Ni on Ti's site in RuTi (space group Pm-3m) was studied in RPBE on r2SCAN geometries (remark: not checked against measurements), where its Ni impurity formation energy, referenced to bulk Ni and bulk Ti equals 2.09 eV.
Within r2SCAN with half a core hole, an O atom (neighbours Ga at 1.88 Å (which has 4 O), In at 2.10 Å (6 O), Zn at 2.22 Å (5 O), In at 2.36 Å (5 O); 2.82 Å from the defect) at an O vacancy (charge +2; the missing O was bonded to 1 In, 1 Ga and 2 Zn; nearest metals In at 2.3 Å, Zn at 2.4 Å, Zn at 2.5 Å, Ga at 2.8 Å and Zn at 3.4 Å) in amorphous InGaZnO4 of low density (5.24 g/cm³) (1 eV broadening, energy scale calibrated to ZnO's measured peak) (remark: such values missed their lab check; a learned potential made the glass) is found to have an oxygen K-edge XAS onset (0.25 Mb cross-section threshold) of 531.11 eV, an E_centroid (O K-edge XAS, 528–548 eV) of 538.79 eV, an E_peak (O K-edge XAS, peak 1 of 4) of 534.0 eV, an energy position of oxygen K-edge XANES peak 2 of 4 of 538.4 eV, an E_peak (O K-edge absorption, peak 3 of 4) of 540.4 eV and a location of the 4th of 4 maxima in the O K-edge absorption cross-section of 545.4 eV.
A nearest-neighbor Si_Y–H_i pair in bixbyite Y2O3 (charge +1, spin 1/2, on the Y site with 6 O at a mean 2.28 Å, about C1 symmetry, nucleus: H with 1 O at 1.00 Å and 2 Y at 2.64 to 2.71 Å, part of the defect, 2.1 Å from the atom with the most spin) was studied in HSE06 (remark: this charge is never the stable one), where its ¹H HFC Axx (principal value of smallest magnitude) equals 46.2 MHz, its ¹H principal hyperfine coupling constant (intermediate in magnitude) equals -55.3 MHz and its ¹H HFC Azz (principal value of largest magnitude) equals -56.3 MHz.
The etch step (*O)3SiF + Cl2(g) → (*O)2SiClF + *OCl (Cl2 breaking the Si-O back bond) on OH-terminated SiO2(101) (α-cristobalite, single silanols, 4.9 OH nm⁻²) (1.63 nm² cell) was studied in r2SCAN+rVV10, where its product Si-Cl bond length (new bond) equals 2.02 Å and its product O-Cl bond length (new bond) equals 1.70 Å.
The ligand transfer O* + SOCl2 → O-SOCl* + Cl*, which hands Cl to a top Sc atom (originally bonded to 5 O) on bare bixbyite Sc2O3(111) (1.67 nm² cell) was studied in transition-state theory on rev-vdW-DF2//r2SCAN+rVV10 (remark: not checked against measurements; the ligand ends on another atom), where its log10 r (r in s⁻¹ per free site) from the gas phase at 1 Torr, 150 °C equals 3.0, its log10 r (r in s⁻¹ per free site) from the gas phase at 1 Torr, 250 °C equals 2.5, its log10 r (r in s⁻¹ per free site) from the gas phase at 1 Torr, 350 °C equals 2.2, its log10 k (k in s⁻¹) at 150 °C, starting from the adsorbed state equals 5.5, its log10 k (k in s⁻¹) at 250 °C, starting from the adsorbed state equals 6.9 and its log10 k (k in s⁻¹) at 350 °C, starting from the adsorbed state equals 7.8.
An ordered monolayer of the carboxylic acid C12H22O2 (R-COOH → RCOO* + ½ H2, R = undec-10-enyl) on bare RuAl(110) was studied in BEEF-vdW on rev-vdW-DF2 geometries (remark: this kind of calculation missed its lab check; r2SCAN+rVV10's magnetism here may be an artefact), where its molecular areal density of lowest energy per molecule (candidates 3.19, 3.99 and 5.32) equals 3.99 molecules/nm².
a tetragonal P4mm BaTiO3(001) ferroelectric capacitor with Pt(001) electrodes under short-circuit boundary conditions (17 cation planes thick, ending in TiO2, fcc Pt strained to fit the film, abrupt single-domain model, with Hf in place of all the outermost cations at its top interface, polarized toward the top interface, reached by spontaneous reversal from the opposite polarity, planes counted from the interface that the polarization points away from) was studied in r2SCAN+rVV10 (remark: not checked against measurements), where its average Bader charge of the cations in cation plane 7 equals 2.29 e, its average Bader charge of the cations in cation plane 8 equals 1.56 e, its average Bader charge of the cations in cation plane 9 equals 2.28 e, its average Bader charge of the cations in cation plane 10 equals 1.56 e, its average Bader charge of the cations in cation plane 11 equals 2.29 e and its average Bader charge of the cations in cation plane 12 equals 1.56 e.
the reaction Ir(EtCp)(chd)* → Ir(cyclo[CH2CHCHCHCHCH])(EtCp)* + H* on Ir(111) precovered with 5.6 CO per nm² (1.61 nm² cell, chd: 1,3-cyclohexadiene) was studied in harmonic transition-state theory on r2SCAN+rVV10//rev-vdW-DF2 (remark: the same calculation in rev-vdW-DF2 missed its lab check on clean surfaces' barriers; may be too fast, as any rise to the separated fragments isn't counted), where its log10(kf/s⁻¹) at 200 °C equals 7.0, its log10(kf/s⁻¹) at 300 °C equals 8.0 and its log10(kf/s⁻¹) at 400 °C equals 8.7.
the Si3H8* → SiH3SiH2* + SiH3* step on Si-terminated C54 TiSi2(111) at a CH3CH(CH3)O pre-coverage of 4.4 nm⁻² (1.36 nm² cell) was studied in harmonic transition-state theory on RPBE//rev-vdW-DF2 (remark: the surface itself rearranges; the layer rearranges into a higher form than its reference, and a lower one may exist; an adsorbed state may be short-lived; the layer has a lower arrangement that the search missed; the saddle has no imaginary mode on a rigid slab; counts from the reactant's rearranged layer; the top may be too high, as its layer is in a higher form than the reactant's; the search may have missed a lower arrangement of the layer), where its log10 of the reverse rate constant in s⁻¹ at 300 °C, per site at unit coverages equals 1.7.
An O atom (bonded to 3 In at 2.06 to 2.19 Å) in a-In-Ga-O (cation ratio In:Ga = 3:1) (defect-free, quenched sample 6) was studied in LAK on r2SCAN geometries (remark: such values missed their lab check; a learned potential made the glass), where its NQCC C_Q for ¹⁷O equals 4.89 MHz.
Dissolved Pd in WC (space group P-6m2) (rich limits set by the pure elements or spontaneous vacancies, ignoring other compounds) was studied in RPBE on r2SCAN geometries (remark: the same calculation in r2SCAN missed its lab check), where its Q (V_W mechanism, equilibrium, W-rich, from the most stable site) equals 8.99 eV and its equilibrium Ea for W-vacancy-assisted diffusion from the ground-state site, C-rich equals 8.58 eV.
Within DD-PBE0 on r2SCAN geometries, a single interstitial Mo atom in a-TiSi2O6 (charge 0, mean over cells' lowest sites) (remark: not checked against measurements; a learned potential made the glass; charge or spin leaves the guest in some cells; an electronic state is unsure; this method may prefer other sites) is found to have a solution energy with a gas-phase Mo atom as reference of -2.46 eV.